Within DFT-PBEsol, Ga2SiSe in I-42d is found to have a formation enthalpy of -0.22 eV per atom.